DFT results

When W diffusion in bulk hcp Ru is calculated with DFT (PBEsol) (remark: the same calculation in r2SCAN missed its lab check), the activation energy for diffusion (including any defect formation energy) is 5.56 eV.
We ran r2SCAN meta-GGA on zirconium diffusion along the Σ5 (210)[001] symmetric tilt grain boundary in fcc rhodium (remark: this method missed its lab check) and found that its Q along [001] (formation + migration) is 2.27 eV, its Q along [1-20] (formation + migration) is 2.57 eV, its change in diffusion activation energy from bulk to boundary (direction of lowest activation energy) is -1.20 eV and its activation energy of the triple product sδD_gb minus that of bulk diffusion (easiest direction) is -1.81 eV.
When Cu self-diffusion along the coincidence interface of Cu(111) with N-terminated TiN(111) (4:3 coincidence cell, rotation angle 30°, TiN strained by -2.4% and -2.4%) is calculated with RPBE (remark: the same calculation in r2SCAN missed its lab check; an idealized interface), the Q along [-101] (formation + migration) is 0.51 eV and the Q along [1-21] (formation + migration) is 0.51 eV.
When N diffusion along the coincidence interface of Cu(111) with β-Si3N4(0001) (matched at 9:1 surface cells, rotated by 0°, Si3N4 strained by -0.3% and -0.3%) is calculated with RPBE (remark: the same calculation in r2SCAN missed its lab check; an idealized interface), the Q along [-101] (formation + migration) is 1.96 eV, the Q along [1-21] (formation + migration) is 1.96 eV, the change in diffusion activation energy from bulk to boundary (direction of lowest activation energy) is 1.10 eV and the activation energy of the triple product sδD_gb minus that of bulk diffusion (easiest direction) is -0.66 eV.
We ran r2SCAN meta-GGA on W transport along the Σ9 (114)[1-10] symmetric tilt GB in bcc Mo (remark: this method missed its lab check) and found that its Q along [1-10] (formation + migration) is 2.61 eV, its Q along [22-1] (formation + migration) is 2.72 eV, its change in diffusion activation energy from bulk to boundary (direction of lowest activation energy) is -2.10 eV and its activation energy of the triple product sδD_gb minus that of bulk diffusion (easiest direction) is -2.10 eV.
When volume diffusion of In in fcc Ir is calculated with DFT (PBEsol) (remark: the same calculation in r2SCAN missed its lab check), the activation energy for diffusion (including any defect formation energy) is 4.28 eV.
When Ti diffusion along the Σ3 (111)[1-10] symmetric tilt grain boundary in fcc Al is calculated with RPBE (remark: the same calculation in r2SCAN missed its lab check), the Q along [1-10] (formation + migration) is 2.01 eV, the Q along [11-2] (formation + migration) is 2.01 eV, the change in diffusion activation energy from bulk to boundary (direction of lowest activation energy) is -0.05 eV and the activation energy of the triple product sδD_gb minus that of bulk diffusion (easiest direction) is -0.07 eV.
We ran DFT (PBEsol) on Cl diffusion along the Σ19 (331)[1-10] symmetric tilt grain boundary in fcc Cu (remark: the same calculation in r2SCAN missed its lab check) and found that its Q along [1-10] (formation + migration) is 0.91 eV, its Q along [11-6] (formation + migration) is 1.15 eV, its change in diffusion activation energy from bulk to boundary (direction of lowest activation energy) is -0.69 eV and its activation energy of the triple product sδD_gb minus that of bulk diffusion (easiest direction) is -1.61 eV.
We ran RPBE on Ag diffusion along the coincidence interface of Cu(111) with Ta-terminated trigonal Ta2N(0001) (13:9 coincidence cell, rotation angle 13.9°, Ta$_2$N strained by -1.2% and -1.2%) (remark: the same calculation in r2SCAN missed its lab check; an idealized interface) and found that its Q along [-101] (formation + migration) is 1.45 eV, its Q along [1-21] (formation + migration) is 1.45 eV, its change in diffusion activation energy from bulk to boundary (direction of lowest activation energy) is -0.11 eV and its activation energy of the triple product sδD_gb minus that of bulk diffusion (easiest direction) is -0.47 eV.
When diffusion of Re along the Mo(110)–TiN(111) coincidence boundary, TiN being Ti-terminated (14:13 coincidence cell, rotation angle 0.8°, TiN strained by 0.2% and -2.7%) is calculated with r2SCAN meta-GGA (remark: this method missed its lab check; an idealized interface), the Q along [-111] (formation + migration) is 4.31 eV and the Q along [1-12] (formation + migration) is 4.31 eV.